DFT results

r²SCAN gives TiTaZn2 [P4mm] a density of states at the Fermi level with spin-orbit coupling of 0.48 per eV per atom and an atomization energy per atom with SOC of 3.88 eV/atom.
r²SCAN predicts that RhAu6Zn12 [R-3m] has a density of states at the Fermi level with spin-orbit coupling of 0.19 per eV per atom.
r²SCAN predicts that NiRh2Te4 [C2/m] has a density of states at the Fermi level with spin-orbit coupling of 0.30 per eV per atom.
r²SCAN predicts that SrAuAl [P6_3/mmc] has a density of states at the Fermi level with spin-orbit coupling of 0.57 per eV per atom.
r²SCAN gives HfZr2Fe2Pd2As4 [Pm] a density of states at the Fermi level with spin-orbit coupling of 0.18 per eV per atom.
r2SCAN+rVV10 gives CrTe2 [C2/m] a density of states at the Fermi level with spin-orbit coupling of 0.29 per eV per atom.
r²SCAN predicts that CoNi3Pt12 [P4/mmm] has a density of states at the Fermi level with spin-orbit coupling of 1.24 per eV per atom and an atomization energy per atom with SOC of 5.09 eV/atom.
r²SCAN gives Pt6Ga8Ge [R-3] a density of states at the Fermi level with spin-orbit coupling of 0.19 per eV per atom.
r2SCAN+rVV10 predicts that Rb2BaTlAs2 [Pmc2_1] has a density of states at the Fermi level with spin-orbit coupling of 0.27 per eV per atom.
r²SCAN predicts that Ca2GaSn [P2_1/m] has a density of states at the Fermi level with spin-orbit coupling of 0.36 per eV per atom.
r2SCAN+rVV10 predicts that HI2 [C2/m] has a density of states at the Fermi level with spin-orbit coupling of 0.17 per eV per atom.
r²SCAN predicts that Ta2CuAu [Pmm2] has a density of states at the Fermi level with spin-orbit coupling of 0.47 per eV per atom.